DFT results

crystal	space group	case	functional	remark	result
Sn<sub>2</sub>TiO<sub>6</sub>	C222	-	SevenNet-l3i5 (machine-learned potential)	doubtful: the cell and its end members may not have kept one structure	E<sub>mix</sub> (ref. TiO<sub>2</sub> and SnO<sub>2</sub>, both P6222) -24.09 meV/atom
TiPBr	P3m1	two-dimensional (2D) nanosheet, 3L	r2SCAN+D3(BJ)	-	energy of cleavage 0.44 J m⁻²